Computed values

crystal  symmetry  method  result
InO  I4/mmm, tetragonal  r2SCAN, harmonic  min ω_opt(Γ) (r2SCAN, < 0 if imaginary) 136 1/cm; r2SCAN maximum zone-center phonon frequency without the nonanalytic correction 529 1/cm; r2SCAN frequency of the softest cell-doubling mode (imaginary shown as negative) 46 1/cm; phonon ω_min (r2SCAN, negative if imaginary, else 0) 0 1/cm; maximum phonon energy ħω_max (r²SCAN) 590 1/cm; avg. phonon freq. (DFT, r2SCAN) 281 1/cm
Ba2W3O10  C2/m  HSE  theoretical band gap Eg 0.00 eV
α-HO₂Sc  Pnma, orthorhombic  r²SCAN  ε_STH − ε_VBM 1.85 eV; self-trapping energy for holes 0.591 eV
TmCoSi3  Cmmm  r²SCAN  bulk modulus B0 135 GPa